Computed values

Q: What does r2SCAN with half a core hole give for an O atom (neighbours Ga at 1.89 Å (which has 4 O), Ga at 1.91 Å (4 O), Ga at 1.98 Å (4 O); 1.68 Å from the defect) at an O vacancy (charge +2; the missing O was bonded to 1 In and 2 Ga; nearest metals Ga at 1.6 Å, Ga at 2.1 Å, In at 2.3 Å, In at 3.3 Å and Zn at 3.6 Å) in amorphous InGaZnO₄ cooled from the melt at 270 K/ps (1 eV broadening, energy scale calibrated to ZnO's measured peak) (remark: such values missed their lab check; a learned potential made the glass; includes a lasting rearrangement of the glass)?
A: The onset of the O K-edge absorption (where the cross-section reaches 0.25 Mb) is 532.27 eV, the centroid of the O K-edge absorption (over 528 to 548 eV) is 538.74 eV, the peak energy of the O K-edge absorption (1st of 2 peaks) is 536.1 eV and the peak energy of the O K-edge absorption (2nd of 2 peaks) is 542.3 eV.

Task: estimate the LAK with a full core hole on r2SCAN geometries result for an O atom (neighbours Ga at 1.93 Å (which has 5 O), In at 2.05 Å (5 O), In at 2.17 Å (6 O)) in amorphous InGaO_x (In/Ga = 1/1) (defect-free, quenched sample 7, 1 eV broadening, energy scale calibrated to ZnO's measured peak) (remark: such values missed their lab check; a learned potential made the glass).
Answer: onset of the O K-edge absorption (where the cross-section reaches 0.25 Mb) 531.10 eV, centroid of the O K-edge absorption (over 528 to 548 eV) 538.39 eV, peak energy of the O K-edge absorption (1st of 3 peaks) 532.9 eV, peak energy of the O K-edge absorption (2nd of 3 peaks) 537.5 eV and peak energy of the O K-edge absorption (3rd of 3 peaks) 546.0 eV

Q: What does r2SCAN with half a core hole give for an O atom (of a hydroxyl; neighbours In at 2.20 Å (which has 6 O), In at 2.20 Å (7 O), In at 2.48 Å (6 O); H at 0.989 Å; 0.99 Å from the defect) at interstitial H (charge +1; as a hydroxyl; nearest metals In at 2.5 Å, In at 2.6 Å, Ga at 2.6 Å, In at 3.0 Å and In at 3.3 Å) in amorphous InGaO_x (In/Ga = 2/1) (1 eV broadening, energy scale calibrated to ZnO's measured peak) (remark: such values missed their lab check; a learned potential made the glass)?
A: The onset of the O K-edge absorption (where the cross-section reaches 0.25 Mb) is 533.36 eV, the centroid of the O K-edge absorption (over 528 to 548 eV) is 539.85 eV, the peak energy of the O K-edge absorption (1st of 2 peaks) is 534.8 eV and the peak energy of the O K-edge absorption (2nd of 2 peaks) is 539.4 eV.

Q: What does LAK with a full core hole on r2SCAN geometries give for an O atom (of a hydroxyl; neighbours Zn at 2.06 Å (which has 4 O), Zn at 2.07 Å (4 O), In at 2.18 Å (6 O); H at 0.979 Å; 0.98 Å from the defect) at interstitial H (charge +1; as a hydroxyl; nearest metals Zn at 2.3 Å, Zn at 2.5 Å, Zn at 2.5 Å, Zn at 2.5 Å and In at 2.6 Å) in amorphous InZnO_x (In/Zn = 1/3) (1 eV broadening, energy scale calibrated to ZnO's measured peak) (remark: such values missed their lab check; a learned potential made the glass)?
A: The onset of the O K-edge absorption (where the cross-section reaches 0.25 Mb) is 533.67 eV, the centroid of the O K-edge absorption (over 528 to 548 eV) is 539.22 eV and the peak energy of the O K-edge absorption (the only peak) is 537.5 eV.

Q: What does r2SCAN with half a core hole give for an O atom (neighbours Ga at 1.91 Å (which has 5 O), Zn at 1.92 Å (4 O), In at 2.44 Å (6 O)) in amorphous In-Ga-Zn oxide (In:Ga:Zn = 1:4:1) (defect-free, quenched sample 3, 1 eV broadening, energy scale calibrated to ZnO's measured peak) (remark: such values missed their lab check; a learned potential made the glass)?
A: The onset of the O K-edge absorption (where the cross-section reaches 0.25 Mb) is 531.32 eV, the centroid of the O K-edge absorption (over 528 to 548 eV) is 538.66 eV, the peak energy of the O K-edge absorption (1st of 4 peaks) is 533.7 eV, the peak energy of the O K-edge absorption (2nd of 4 peaks) is 537.5 eV, the peak energy of the O K-edge absorption (3rd of 4 peaks) is 540.3 eV and the peak energy of the O K-edge absorption (4th of 4 peaks) is 546.1 eV.

Task: estimate the r2SCAN with half a core hole result for an O atom (neighbours In at 2.04 Å (which has 4 O), In at 2.10 Å (5 O), In at 2.34 Å (5 O), In at 2.47 Å (6 O); 2.39 Å from the defect) at an O vacancy (charge +2; the missing O was bonded to 3 In and 1 Zn; nearest metals In at 2.3 Å, In at 2.3 Å, In at 2.6 Å, Zn at 2.7 Å and In at 3.3 Å) in amorphous InZnO_x (In/Zn = 2/1) (1 eV broadening, energy scale calibrated to ZnO's measured peak) (remark: such values missed their lab check; a learned potential made the glass; includes a lasting rearrangement of the glass).
Answer: onset of the O K-edge absorption (where the cross-section reaches 0.25 Mb) 531.30 eV, centroid of the O K-edge absorption (over 528 to 548 eV) 538.22 eV, peak energy of the O K-edge absorption (1st of 2 peaks) 533.6 eV and peak energy of the O K-edge absorption (2nd of 2 peaks) 536.5 eV

Q: What does LAK with a full core hole on r2SCAN geometries give for an O atom (neighbours Zn at 1.98 Å (which has 4 O), Zn at 2.00 Å (5 O), In at 2.21 Å (6 O), In at 2.36 Å (6 O)) in amorphous InZnO_x (In/Zn = 1/2) (defect-free, quenched sample 7, 1 eV broadening, energy scale calibrated to ZnO's measured peak) (remark: such values missed their lab check; a learned potential made the glass)?
A: The onset of the O K-edge absorption (where the cross-section reaches 0.25 Mb) is 531.49 eV, the centroid of the O K-edge absorption (over 528 to 548 eV) is 538.19 eV, the peak energy of the O K-edge absorption (1st of 3 peaks) is 533.0 eV, the peak energy of the O K-edge absorption (2nd of 3 peaks) is 537.3 eV and the peak energy of the O K-edge absorption (3rd of 3 peaks) is 544.7 eV.

Q: What does r2SCAN with half a core hole give for an O atom (neighbours Ga at 1.85 Å (which has 4 O), Ga at 1.92 Å (5 O), Ga at 1.94 Å (4 O)) in amorphous InGaO_x (In/Ga = 1/5) (defect-free, quenched sample 2, 1 eV broadening, energy scale calibrated to ZnO's measured peak) (remark: such values missed their lab check; a learned potential made the glass)?
A: The onset of the O K-edge absorption (where the cross-section reaches 0.25 Mb) is 533.20 eV, the centroid of the O K-edge absorption (over 528 to 548 eV) is 539.58 eV, the peak energy of the O K-edge absorption (1st of 2 peaks) is 534.8 eV and the peak energy of the O K-edge absorption (2nd of 2 peaks) is 545.2 eV.

Q: What does r2SCAN with a full core hole give for an O atom (neighbours In at 2.15 Å (which has 6 O), In at 2.18 Å (6 O), In at 2.22 Å (6 O), In at 2.28 Å (5 O)) in amorphous indium gallium zinc oxide with an atomic ratio of In:Ga:Zn = 2:1:3 (defect-free, quenched sample 3, 1 eV broadening, energy scale calibrated to ZnO's measured peak) (remark: such values missed their lab check; a learned potential made the glass)?
A: The onset of the O K-edge absorption (where the cross-section reaches 0.25 Mb) is 531.66 eV, the centroid of the O K-edge absorption (over 528 to 548 eV) is 538.38 eV, the peak energy of the O K-edge absorption (1st of 5 peaks) is 533.1 eV, the peak energy of the O K-edge absorption (2nd of 5 peaks) is 535.3 eV, the peak energy of the O K-edge absorption (3rd of 5 peaks) is 538.0 eV and the peak energy of the O K-edge absorption (4th of 5 peaks) is 540.1 eV.

Q: What does LAK with a full core hole on r2SCAN geometries give for an O atom (of a hydroxyl; neighbours Ga at 1.93 Å (which has 4 O), Zn at 2.09 Å (4 O); H at 0.971 Å; 0.97 Å from the defect) at interstitial H (charge +1; as a hydroxyl; nearest metals Ga at 2.5 Å, Zn at 2.6 Å, In at 3.0 Å, Zn at 3.0 Å and Zn at 3.1 Å) in amorphous In-Ga-Zn oxide (In:Ga:Zn = 1:3:6) (1 eV broadening, energy scale calibrated to ZnO's measured peak) (remark: such values missed their lab check; a learned potential made the glass)?
A: The onset of the O K-edge absorption (where the cross-section reaches 0.25 Mb) is 533.56 eV, the centroid of the O K-edge absorption (over 528 to 548 eV) is 539.05 eV and the peak energy of the O K-edge absorption (the only peak) is 536.0 eV.

Task: estimate the LAK with a full core hole on r2SCAN geometries result for an O atom (neighbours Ga at 1.87 Å (which has 4 O), Ga at 1.91 Å (4 O), Ga at 2.01 Å (5 O), Zn at 2.37 Å (4 O); 2.94 Å from the defect) at an O vacancy (charge 0; the missing O was bonded to 1 Ga and 2 Zn; nearest metals Ga at 1.5 Å, Zn at 1.5 Å, Zn at 1.9 Å, Ga at 3.0 Å and Zn at 3.3 Å) in amorphous GaZnO_x (Ga/Zn = 1/2) (1 eV broadening, energy scale calibrated to ZnO's measured peak) (remark: such values missed their lab check; a learned potential made the glass).
Answer: onset of the O K-edge absorption (where the cross-section reaches 0.25 Mb) 532.78 eV, centroid of the O K-edge absorption (over 528 to 548 eV) 538.89 eV, peak energy of the O K-edge absorption (1st of 3 peaks) 534.9 eV, peak energy of the O K-edge absorption (2nd of 3 peaks) 537.8 eV and peak energy of the O K-edge absorption (3rd of 3 peaks) 543.6 eV

Task: estimate the r2SCAN with a full core hole result for an O atom (neighbours Ga at 1.81 Å (which has 4 O), In at 2.09 Å (6 O), In at 2.13 Å (5 O)) in amorphous InGaO_x (In/Ga = 3/1) (defect-free, quenched sample 6, 1 eV broadening, energy scale calibrated to ZnO's measured peak) (remark: such values missed their lab check; a learned potential made the glass).
Answer: onset of the O K-edge absorption (where the cross-section reaches 0.25 Mb) 532.24 eV, centroid of the O K-edge absorption (over 528 to 548 eV) 538.82 eV, peak energy of the O K-edge absorption (1st of 5 peaks) 533.9 eV, peak energy of the O K-edge absorption (2nd of 5 peaks) 536.1 eV, peak energy of the O K-edge absorption (3rd of 5 peaks) 539.4 eV and peak energy of the O K-edge absorption (4th of 5 peaks) 542.0 eV

Task: estimate the r2SCAN with a full core hole result for an O atom (neighbours Ga at 1.90 Å (which has 4 O), Ga at 1.99 Å (4 O), In at 2.26 Å (6 O), In at 2.41 Å (6 O)) in amorphous In-Ga-Zn oxide (In:Ga:Zn = 3:2:1) (defect-free, quenched sample 3, 1 eV broadening, energy scale calibrated to ZnO's measured peak) (remark: such values missed their lab check; a learned potential made the glass).
Answer: onset of the O K-edge absorption (where the cross-section reaches 0.25 Mb) 532.45 eV, centroid of the O K-edge absorption (over 528 to 548 eV) 538.05 eV, peak energy of the O K-edge absorption (1st of 2 peaks) 534.3 eV and peak energy of the O K-edge absorption (2nd of 2 peaks) 536.8 eV

Task: estimate the LAK with a full core hole on r2SCAN geometries result for an O atom (neighbours Zn at 1.96 Å (which has 4 O), Zn at 2.03 Å (4 O), Zn at 2.05 Å (4 O), Zn at 2.10 Å (4 O)) in amorphous GaZnO_x (Ga/Zn = 1/5) (defect-free, quenched sample 2, 1 eV broadening, energy scale calibrated to ZnO's measured peak) (remark: such values missed their lab check; a learned potential made the glass).
Answer: onset of the O K-edge absorption (where the cross-section reaches 0.25 Mb) 531.60 eV, centroid of the O K-edge absorption (over 528 to 548 eV) 538.34 eV, peak energy of the O K-edge absorption (1st of 2 peaks) 533.6 eV and peak energy of the O K-edge absorption (2nd of 2 peaks) 537.4 eV

Task: estimate the LAK with a full core hole on r2SCAN geometries result for an O atom (neighbours Ga at 1.84 Å (which has 4 O), Ga at 1.88 Å (5 O), In at 2.17 Å (5 O)) in amorphous indium gallium zinc oxide with an atomic ratio of In:Ga:Zn = 1:3:2 (defect-free, quenched sample 7, 1 eV broadening, energy scale calibrated to ZnO's measured peak) (remark: such values missed their lab check; a learned potential made the glass).
Answer: onset of the O K-edge absorption (where the cross-section reaches 0.25 Mb) 532.36 eV, centroid of the O K-edge absorption (over 528 to 548 eV) 538.65 eV, peak energy of the O K-edge absorption (1st of 3 peaks) 535.2 eV, peak energy of the O K-edge absorption (2nd of 3 peaks) 538.6 eV and peak energy of the O K-edge absorption (3rd of 3 peaks) 540.8 eV

Task: estimate the LAK with a full core hole on r2SCAN geometries result for an O atom (neighbours Ga at 1.89 Å (which has 5 O), Zn at 2.05 Å (4 O), Zn at 2.15 Å (4 O), In at 2.16 Å (5 O)) in amorphous indium gallium zinc oxide with an atomic ratio of In:Ga:Zn = 1:1:2 (defect-free, quenched sample 5, 1 eV broadening, energy scale calibrated to ZnO's measured peak) (remark: such values missed their lab check; a learned potential made the glass).
Answer: onset of the O K-edge absorption (where the cross-section reaches 0.25 Mb) 532.26 eV, centroid of the O K-edge absorption (over 528 to 548 eV) 538.16 eV, peak energy of the O K-edge absorption (1st of 2 peaks) 533.9 eV and peak energy of the O K-edge absorption (2nd of 2 peaks) 539.4 eV